DFT results

Ba2AlNbO6 (#225); PBE (remark: doubtful); hole eff. mass (directional harmonic avg.): 1.170 m_e
SnZnO2 (#99); PBE+D3(BJ) (remark: doubtful); hole eff. mass (directional harmonic avg.): 1.020 m_e
AlBN2 (P-3m1), at 3 GPa; revPBE+D3(BJ); hole eff. mass (directional harmonic avg.): 2.331 m_e
AlB5As6 (#189); GFN1-xTB (tight binding) (remark: doubtful: the gap is so narrow that the bands may be inverted); hole eff. mass (directional harmonic avg.): 0.325 m_e
rock-salt RbF (#225); AM05 (remark: doubtful); hole eff. mass (directional harmonic avg.): 3.256 m_e
ordered In0.75Al0.25As (#6); r2SCAN; hole eff. mass (directional harmonic avg.): 0.119 m_e
La2YAlO6 (#123); PBE (remark: doubtful); hole eff. mass (directional harmonic avg.): 0.689 m_e
Y2ScInN4 (#67); r2SCAN (remark: doubtful); hole eff. mass (directional harmonic avg.): 0.499 m_e
BiAlO3 (R3m), -1.5% biaxial strain in the (0001) plane; r2SCAN; hole eff. mass (directional harmonic avg.): 1.392 m_e; ΔE vs. the undeformed cell: 6.849 meV atom⁻¹; avg. in-plane stress (+ = tension): -6.310 GPa
h-BN (P63/mmc); GFN1-xTB (tight binding) (remark: doubtful); hole eff. mass (directional harmonic avg.): 1.249 m_e
ordered AlP0.75As0.25 (#8); PBE+D3; hole eff. mass (directional harmonic avg.): 0.314 m_e
HfSi3O8 (#10); PBE; hole eff. mass (directional harmonic avg.): 1.654 m_e
KBH8O7 (#2); PBE+D3(BJ) (remark: doubtful); hole eff. mass (directional harmonic avg.): 6.830 m_e
ScIn2AlO6 (#146); MS2; hole eff. mass (directional harmonic avg.): 1.532 m_e
CsRbPtCl6 (#216); PBE; hole eff. mass (directional harmonic avg.): 3.422 m_e
ordered Ga0.75Al0.25P (#156), +1% axial strain in the [0001] direction; LDA; hole eff. mass (directional harmonic avg.): 0.275 m_e; ΔE vs. the undeformed cell: 1.079 meV atom⁻¹; uniaxial stress σ (positive in tension): 1.727 GPa
Pb3Sn2S4Se (#8); r2SCAN; hole eff. mass (directional harmonic avg.): 0.105 m_e
GeSi5C6 (#156), -1.5% axial strain in the [11-20] direction; GFN1-xTB (tight binding); hole eff. mass (directional harmonic avg.): 0.895 m_e; ΔE vs. the undeformed cell: 2.807 meV atom⁻¹; uniaxial stress σ (positive in tension): -5.250 GPa
SnGeSiN4 (Pm), +1% uniaxial strain along [100]; PBEsol (remark: doubtful); hole eff. mass (directional harmonic avg.): 2.636 m_e
InSe, 2D sheet, under an in-plane biaxial strain of -0.75%; TPSS; hole eff. mass (directional harmonic avg.): 4.445 m_e; ΔE vs. the undeformed cell: 1.010 meV atom⁻¹; mean normal membrane stress (tension positive): -0.488 N/m
Mg2CdCaSe4 (#8), (001) biaxial strain, ε = +3%; PBE+D3; hole eff. mass (directional harmonic avg.): 0.718 m_e
Zn2TiSnO6 (#146), +0.5% axial strain in the [0001] direction; vdW-DF2 (remark: doubtful); hole eff. mass (directional harmonic avg.): 2.816 m_e
double perovskite Sr2MgWO6 (#87), +0.8% axial strain in the [001] direction; PBE (remark: doubtful); hole eff. mass (directional harmonic avg.): 1.959 m_e
WMo3S2Se6 (#8), (100) biaxial strain, ε = -1.5%; PBE+D3(BJ); hole eff. mass (directional harmonic avg.): 1.075 m_e; ΔE vs. the undeformed cell: 6.602 meV atom⁻¹; avg. in-plane stress (+ = tension): -3.759 GPa